First-principles data

[r²SCAN+rVV10 with HSE06 band edges] Fd-3m C(100)/P21 HfZrO4(001) [ferroelectric hafnia (100)]: valence offset (film less substrate) = 3.48 eV, conduction offset (film less substrate) = 3.07 eV